Compound & Symmetry & Theory & Result \\
\hline
tetragonal Au$_{10}$ZnAgSb$_2$ & I4/mmm & PET-MAD-S 1.6 (machine-learned potential) & G$_{VRH}$ 14.35 GPa; polycrystalline Young's modulus (Hill) 41.06 GPa; frequency of the highest optical mode at Γ in the computed cell 149.3 cm-1; mixing energy relative to Au$_5$AgSb and Au$_5$ZnSb in the P4/mmm structure 2.964 meV per atom; ν$_H$ 0.431; v$_L$ (polycrystal) 2.857 km/s \\
monoclinic La$_8$PdSn$_2$ & C2/m & PET-OMat-S (machine-learned potential) & G$_{VRH}$ 12.48 GPa; polycrystalline Young's modulus (Hill) 33.68 GPa; ν$_H$ 0.350; v$_L$ (polycrystal) 2.824 km/s; transverse wave speed c$_T$ in a polycrystalline solid 1.357 km/s; Θ$_D$ (elastic) 142.5 K \\